formula & case & functional & remark & result \\
\hline
amorphous Al2O3 & reaction Al-O + H2O → Al-OH + H-O of one molecule with one Al-O bond, at one 1.95 Å bond picked as typical, with the attacked Al bonded to 5 O, and the leaving O to 3 Al at angles of 98° and 121° to the bond, before the molecule comes & r2SCAN+rVV10 & a learned potential made the glass & net Bader charge of the aluminum atom under attack 2.51 e; Bader charge of the leaving oxygen -1.66 e \\
amorphous phase of AlN & reaction Al-N + H2 → Al-H + H-N of one molecule with one Al-N bond, at one 1.97 Å bond picked as typical, with the attacked Al bonded to 4 N, and the leaving N to 4 Al at angles of 89°, 107° and 112° to the bond, before the molecule comes & r2SCAN+rVV10 & a learned potential made the glass & net Bader charge of the aluminum atom under attack 2.41 e; Bader charge of the leaving nitrogen -2.39 e \\
amorphous phase of Al₃O₃N & reaction Al-O + H2O → Al-OH + H-O of one molecule with one Al-O bond, at one 1.85 Å bond picked for a low transition state, with the attacked Al bonded to 4 O and 1 N, and the leaving O to 3 Al at angles of 132° and 139° to the bond, in the product & r2SCAN+rVV10 & a learned potential made the glass; other bonds change too & net Bader charge of the aluminum atom under attack 2.50 e; Bader charge of the leaving oxygen -1.52 e; Bader charge of the molecule-derived O -1.48 e; atoms-in-molecules (AIM) net charge of the transferred hydrogen 0.65 e \\